Crystal & Space group & Theory & Remark & ΔE_mix vs. Pmm2 PbSnS₂ and Pmm2 PbSnSe₂ [meV/atom] \\
\hline
Pb₂Sn₂SeS₃ & Fmm2 & HSE06 hybrid DFT & doubtful: it includes the strain energy of another functional's geometry & 2.372 \\